rev-vdW-DF2 predicts that the reaction SiHCl3* → SiHCl2* + Cl* on Co/Si-terminated CoSi(100) precovered with 8.5 Cl per nm² (cell cross-section 1.17 nm^2) (remark: this method missed its lab check on clean surfaces' barriers; the surface itself rearranges; the layer rearranges into a higher form than its reference, and a lower one may exist; the saddle has no imaginary mode on a rigid slab) has a reverse barrier height, E_b,rev, from products at infinite separation on the surface of 0.58 eV.